First-principles data

PET-MAD-S 1.6 (machine-learned potential) run on Ba1 Cu1 Ga2 in Cmcm, (001) face, 10.6 Å thick film finished: specific surface energy = 0.9 J/m²
r2SCAN run on Ag7 In3 in C2/m, (100) face, 14.6 Å thick film finished: specific surface energy = 0.8 J/m²
HSE06 run on Ca1 La5 in P4/mmm, (110) face, 7.7 Å thick film (remark: doubtful: it includes the strain energy of another functional's geometry) finished: specific surface energy = 0.7 J/m²
LDA run on U2Pt2In in P42/mnm, (100) surface, 11.1 Å film (remark: doubtful: it includes the strain energy of another functional's geometry) finished: specific surface energy = 1.9 J/m²
SOGGA run on In2 Pd3 Sb1 in Cmcm, (100) face, 12.2 Å thick film (remark: doubtful: it includes the strain energy of another functional's geometry) finished: specific surface energy = 1.2 J/m²
LDA run on Cs1 Na1 Te1 in P4/nmm, (100) face, 13.1 Å thick film (remark: doubtful: it includes the strain energy of another functional's geometry) finished: specific surface energy = 0.3 J/m²
PBEsol run on Ni5 Pt2 in C2/m, (100) face, 7.9 Å thick film finished: specific surface energy = 2.7 J/m²
r2SCAN run on As3 Mo2 in P21/m, (100) face, 12.0 Å thick film finished: specific surface energy = 0.9 J/m²